First-principles data

O interstitial near the m-HfO2(001)/a-SiO2 interface, 5.5 Å into the amorphous SiO2 from interface 1, bonded to 1 O at charge +2, bonded to 2 Si at charge -2 by HISS (remark: one site in one model; a metastable level in HSE06; the defect moves or rebonds away from this site; its depth differs with its charge; the same calculation in HSE06 missed its lab check) -> transition level above valence band of monoclinic HfO2 (+1/0) 2.14 eV